PBE+D3(BJ) run on Sb2SeTe2, As_Te defect (6-fold site) in a sheet, 12.5% As doping (remark: doubtful) finished: work function Φ = 5.37 eV
PET-OMat-S (machine-learned potential) run on intermetallic Hf4PtCd (C2/m, No. 12), (100) surface, 16.9 Å thick film finished: surface energy σ = 2.10 J/m^2
r2SCAN+rVV10 run on ZrTiN2Cl2 (Pmm2, No. 25) finished: volume per atom = 18.1 Å^3/atom
SevenNet-0+D3(BJ) (machine-learned potential) run on Al2AsP (P3m1, No. 156) finished: formation enthalpy = -0.50 eV per atom
PBE run on In4P2NSb (Pmm2, No. 25), Sn_In defect (next to 2 N), 25% Sn doping finished: density of states N(E) averaged over approximately EF ± 0.4 eV = 0.129 states/eV per atom
LDA run on CaSn3Te4 (calcium tin telluride) (Pm-3m, No. 221) finished: bulk modulus B0 = 51 GPa
PET-OMat-S (machine-learned potential) run on intermetallic TiMo (Cmme, No. 67) finished: formation enthalpy = -0.02 eV per atom
PBE run on α-RbAlF4 (P4/mbm, No. 127), Zn_Al defect, 1 out of 4 finished: substitution energy = 7.70 eV